- Ta2Si (I4/mcm): DFT-r2SCAN formation energy -0.6 eV/atom; vs experiment: formation enthalpy -125.6 kJ/mol (298 K)
- orthorhombic RuB₂: DFT-PBE formation energy -0.3 eV/atom